First-principles data

Within LDA, a neutral Au self-interstitial in AuRbS₂O₈ [P1̄] (36-atom cell, from the pure elements) (remark: doubtful: it includes the strain energy of another functional's geometry) is found to have a formation energy of 1.62 eV.
Within HSE06, the neutral H interstitial in UBaSi₂O₈ [Cmcm] (24-atom cell, from the pure elements) (remark: doubtful: it includes the strain energy of another functional's geometry) is found to have a formation energy of 2.62 eV.